compound & space group & system & method & result \\
\hline
orthorhombic gallium aluminum arsenide Ga2AlAs3 & Imm2, no. 44 & - & GGA-PBE & crystallographic density Dx 4.580 g/cc; ⟨dNN⟩ 2.482 angstrom; lattice parameter a 4.064 angstrom; b 12.18 angstrom; lattice parameter c 5.733 angstrom; mean distance between the arsenic site and the 4 closest atoms 2.485 angstrom \\
trigonal magnesium zinc oxide MgZnO2 & P3m1, no. 156 & - & GGA-PBEsol & crystallographic density Dx 4.269 g/cc; ⟨dNN⟩ 1.972 angstrom; lattice parameter a 3.266 angstrom; lattice parameter c 5.125 angstrom; min. NN distance for Zn 1.979 angstrom \\
rhombohedral intermetallic YNb & R-3m, no. 166 & - & GGA-PBE & crystallographic density Dx 6.457 g/cc; ⟨dNN⟩ 3.206 angstrom; lattice parameter a 3.206 angstrom; lattice parameter c 15.76 angstrom; min. NN distance for Nb 3.206 angstrom \\
tetragonal AlSiGeNbO8 & I-4m2, no. 119 & - & DFT-LDA & crystallographic density Dx 4.872 g/cc; ⟨dNN⟩ 1.721 angstrom; lattice parameter a 6.281 angstrom; lattice parameter c 6.023 angstrom; mean distance between the aluminum site and the 8 closest atoms 2.084 angstrom \\
hexagonal platinum arsenide PtAs & P6_3/mmc, no. 194 & - & GGA-PBEsol & crystallographic density Dx 12.76 g/cc; ⟨dNN⟩ 2.614 angstrom; lattice parameter a 3.877 angstrom; lattice parameter c 5.400 angstrom; mean distance between the platinum site and the 8 closest atoms 2.636 angstrom \\
ScInN2 & C2/m & - & GGA-PBE & crystallographic density Dx 6.342 g/cc; ⟨dNN⟩ 2.271 angstrom; lattice parameter a 14.26 angstrom; b 3.282 angstrom; lattice parameter c 6.484 angstrom; lattice angle β of the conventional cell 103.5 degrees \\
orthorhombic Sn2CGe & Pmm2, no. 25 & - & GGA-PBE & crystallographic density Dx 5.930 g/cc; ⟨dNN⟩ 2.260 angstrom; lattice parameter a 3.255 angstrom; b 4.351 angstrom; lattice parameter c 6.367 angstrom; mean first-shell distance ⟨R⟩ for the Sn site 2.742 angstrom \\
cubic intermetallic ScHfFe4 & F-43m, no. 216 & (110) in-plane biaxial strain of +1.5% & GGA-PBEsol & crystallographic density Dx 9.045 g/cc; ⟨dNN⟩ 2.555 angstrom; smallest first-neighbour distance of scandium 2.828 angstrom; longest Sc–neighbour distance in the first coordination sphere 3.004 angstrom; perpendicular strain ε⊥ along the (110) normal -1.201 % \\